Q: What does r2SCAN give for cubic Mn3Co20B6 in #225?
A: The theoretical density is 8.21 g cm⁻³, the decomposition energy (negative if stable) is 45 meV per atom and the crystal binding energy relative to isolated atoms is 4.98 eV/atom.

Q: What does r2SCAN give for orthorhombic Pd4SnSb3 in #44?
A: The theoretical density is 9.24 g cm⁻³, the decomposition energy (negative if stable) is -3 meV per atom, the crystal binding energy relative to isolated atoms is 3.87 eV/atom and the density of states at the Fermi energy is 0.36 per eV per atom.

Q: What does r2SCAN give for Sc2Ni2Tl in P4/mbm?
A: The theoretical density is 8.02 g cm⁻³, the decomposition energy (negative if stable) is 28 meV per atom, the crystal binding energy relative to isolated atoms is 4.31 eV/atom and the density of states at the Fermi energy is 0.49 per eV per atom.

Task: estimate the r2SCAN result for Cr2TcS4 in C2/m.
Answer: theoretical density 4.86 g cm⁻³, decomposition energy (negative if stable) 42 meV per atom and crystal binding energy relative to isolated atoms 4.44 eV/atom